Simulation summary

Sn–N bond cleavage in Sn(OH)₃-NHSn(OH)₃ (a cluster model of the oxidized tin nitride surface) by F⁻ in aqueous solution, plus 3 explicit H2O, etchant conc. 1 M, route beginning with attachment of the incoming group to the metal by PBE0-D3(BJ)/SMD//B3LYP-D4 (remark: this method missed its lab check; the change with temperature is unreliable; the metal has fewer neighbors than in many solids, so may react far more easily than its film; the metal may hold too few waters; ωB97M-V's barriers on metals are below measured ones; forms with a further bridge, which can be much lower, were left out) → per-bond log10 TST rate (rate in s⁻¹) for 1 M etchant at T = 80 °C 3.0
Si-H cleavage reaction between the OH⁻ anion and SiGe in aqueous media (cluster model: Si(GeH₃)₂(SiH₃)-H), with 3 extra explicit water molecules and 1 M etchant, via an associative route by r2SCAN-D4/SMD//B3LYP-D4 (remark: this method missed its lab check; the change with temperature is unreliable) → per-bond log10 TST rate (rate in s⁻¹) for 1 M etchant at T = 80 °C 0.6
the aqueous cleavage of the Si-Si bond of SiF-Si at a corner of a ten-atom cage cut from silicon and capped with H, as on a (111) face (a cluster model of silicon) by water, 3 further explicit waters, in pure water, associative path by r2SCAN-D4/SMD//B3LYP-D4 (remark: this method missed its lab check; the change with temperature is unreliable; a lower path may exist) → log10 of the reaction rate per bond in 1/s from the Eyring equation for pure water at 80 °C -3.5, log10 of the reaction rate per bond in 1/s from the Eyring equation for pure water at 160 °C -2.0
hydrolysis of the Si-H bond of Si(GeH₃)F₂-H (SiGe cluster model) in water, associative reaction in pure water with 3 more waters included explicitly by PBE0-D3(BJ)/SMD//B3LYP-D4 (remark: this method missed its lab check; the change with temperature is unreliable) → log10 of the reaction rate per bond in 1/s from the Eyring equation for pure water at 80 °C 3.2, log10 of the reaction rate per bond in 1/s from the Eyring equation for pure water at 160 °C 3.6
Si–O bond-breaking reaction of water with Si(OSiH₃)₂F-OSiH₃ (a cluster mimicking SiO₂) promoted by aqueous ethane-1,2-diamine, with 3 extra explicit water molecules and 1 M etchant, via an associative route by r2SCAN-D4/SMD//B3LYP-D4 (remark: this method missed its lab check; the change with temperature is unreliable) → per-bond log10 TST rate (rate in s⁻¹) for 1 M etchant at T = 80 °C 5.2
the aqueous cleavage of the Si-O bond of SiF3-OSi(OH)3 (a cluster model of SiO2) by water (helped by NH3), 3 further explicit waters, etchant at 1 mol/L, associative path by ωB97M-V/C-PCM//B3LYP-D4 (remark: this method missed its lab check; the change with temperature is unreliable) → per-bond log10 TST rate (rate in s⁻¹) for 1 M etchant at T = 80 °C 1.9
aqueous-phase oxidation of SiHF₂-GeH₃ (a model cluster for SiGe) with H₂O₂ at the Si-Ge bond, stepwise oxidative pathway, 1 M etchant, 3 added explicit waters by LC-ωPBE-D3(BJ)/SMD//B3LYP-D4 (remark: this method missed its lab check; the change with temperature is unreliable; ωB97M-V's barriers for Ge and SiGe are far above those from measured etch rates) → per-bond log10 TST rate (rate in s⁻¹) for 1 M etchant at T = 80 °C -0.3
the aqueous cleavage of the Si-F bond of SiH2(SiH3)-F (a cluster model of silicon after a halogen's etch) by water, 3 further explicit waters, in pure water, associative path by ωB97M-V/C-PCM//B3LYP-D4 (remark: this method missed its lab check; the change with temperature is unreliable) → log10 of the reaction rate per bond in 1/s from the Eyring equation for pure water at 80 °C 0.3, log10 of the reaction rate per bond in 1/s from the Eyring equation for pure water at 160 °C 1.2
Si–F bond-breaking reaction of Si(OH)₂F-F with water in the aqueous phase, associative reaction in pure water with 3 more waters included explicitly by ωB97M-V/C-PCM//B3LYP-D4 (remark: this method missed its lab check; the change with temperature is unreliable) → log10 of the reaction rate per bond in 1/s from the Eyring equation for pure water at 80 °C 3.2, log10 of the reaction rate per bond in 1/s from the Eyring equation for pure water at 160 °C 3.4
F⁻-induced Ge–H bond scission in the SiGe model cluster GeH(SiH₃)F–H in water, with 3 extra explicit water molecules and 1 M etchant, via an associative route by PBE0-D3(BJ)/SMD//B3LYP-D4 (remark: this method missed its lab check; the change with temperature is unreliable; ωB97M-V's barriers for Ge and SiGe are far above those from measured etch rates) → per-bond log10 TST rate (rate in s⁻¹) for 1 M etchant at T = 80 °C -8.7
F⁻-mediated aqueous-phase reaction of H2O with the silicon cluster model SiH(SiH₃)₂-SiH₃ that breaks the Si–Si bond, with 3 extra explicit water molecules and 1 M etchant, via an associative route by r2SCAN-D4/SMD//B3LYP-D4 (remark: this method missed its lab check; the change with temperature is unreliable) → per-bond log10 TST rate (rate in s⁻¹) for 1 M etchant at T = 80 °C -6.7
NH₄⁺-assisted cleavage by F⁻ of the Si–O bond in a Si(OH)₂F-OSi(OH)₃ cluster representing SiO₂ in water, 3 more waters included explicitly, 1 mol dm⁻³ etchant with its components already associated, proceeds associatively by r2SCAN-D4/SMD//B3LYP-D4 (remark: this method missed its lab check; the change with temperature is unreliable) → per-bond log10 TST rate (rate in s⁻¹) for 1 M preassociated etchant at T = 80 °C 4.3
H₂SO₄-induced splitting of Si(OH)₃-OSi(OH)₃ (SiO₂ model cluster) at its Si–O bond under aqueous conditions, 3 more waters included explicitly, 1 mol dm⁻³ etchant with its components already associated, proceeds associatively by r2SCAN-D4/SMD//B3LYP-D4 (remark: this method missed its lab check; the change with temperature is unreliable) → per-bond log10 TST rate (rate in s⁻¹) for 1 M preassociated etchant at T = 80 °C 2.9, per-bond log10 TST rate (rate in s⁻¹) for 1 M preassociated etchant at T = 160 °C 2.7
aqueous cleavage of the Si-O bond of Si(OH)2-O in the ring Si(OH)2O(Si(OH)2O)2 (a cluster model of strained SiO2) by HF with H3O⁺, 3 more waters included explicitly, 1 mol dm⁻³ etchant with its components already associated, proceeds associatively by ωB97M-V/C-PCM//B3LYP-D4 (remark: this method missed its lab check; the change with temperature is unreliable) → per-bond log10 TST rate (rate in s⁻¹) for 1 M preassociated etchant at T = 80 °C 3.5
aqueous cleavage of the Si-O bond of Si(CH2NH2)(OH)2-OSiH3 (a cluster model of a low-k film or a silane's monolayer) by HF2⁻, with 3 extra explicit water molecules and 1 M etchant, via an associative route by r2SCAN-D4/SMD//B3LYP-D4 (remark: this method missed its lab check; the change with temperature is unreliable) → per-bond log10 TST rate (rate in s⁻¹) for 1 M etchant at T = 80 °C 6.1
cleavage of the Si–Cl bond in SiH₃-Cl by aqueous HF, with 3 extra explicit water molecules and 1 M etchant, via an associative route by LC-ωPBE-D3(BJ)/SMD//B3LYP-D4 (remark: this method missed its lab check; the change with temperature is unreliable; rough, as its top isn't a saddle) → per-bond log10 TST rate (rate in s⁻¹) for 1 M etchant at T = 80 °C 5.5